At the DFT-HSE06 level, the P_{N}–Fe_{Ga} pair in wurtzite gallium nitride (space group P63mc) (charge -1, spin 2, about Cs symmetry, nucleus: Ga with 4 N at 1.90 to 1.96 Å, 3.22 Å from the atom with the most spin, mean of 2 alike) (remark: the isotropic part lacks core polarization) shows a principal ⁶⁹Ga hyperfine value (smallest in size) of 9.26 MHz, a principal ⁶⁹Ga hyperfine value (middle in size) of 9.98 MHz and a principal ⁶⁹Ga hyperfine value (largest in size) of 11.8 MHz.